Computed values

W<sub>3</sub>MoS<sub>8</sub> (Imm2, #44) ((010) in-plane biaxial strain of +1.6%) was studied in PBE+D3(BJ), where its V/N equals 17.8 Å^3/atom.

Within PET-OMAD-S (machine-learned potential), CSi<sub>2</sub> (Imma, #74) (external pressure of 3 GPa) is found to have a V/N of 12.0 Å^3/atom.